First-principles data

Q: What does optB88-vdW//rev-vdW-DF2 give for the reaction Ru(EtCp)(dmpd)* → Ru(EtCp)* + dmpd* on Ru(0001) (dmpd: 2,4-dimethylpentadienyl) (remark: the same calculation in rev-vdW-DF2 missed its lab check; an adsorbed state has a lower form, perhaps behind a barrier; only an estimate, as no saddle converged)?
A: The intrinsic activation energy of the surface step, from the adsorbed reactant is 0.80 eV.

Task: estimate the optB88-vdW//rev-vdW-DF2 result for CH2C(O)CHCHCHCHCH* → CH2C(O)CHCHCH* + C2H2* on Mo(110) (remark: the same calculation in rev-vdW-DF2 missed its lab check).
Answer: intrinsic activation energy of the surface step, from the adsorbed reactant 0.87 eV